First-principles data

HSE06 run on GaInZnTe4 (I-4) finished: ΔH_f = -0.5 eV atom⁻¹
r2SCAN run on CdGeO3 (P41) finished: ΔH_f = -1.6 eV atom⁻¹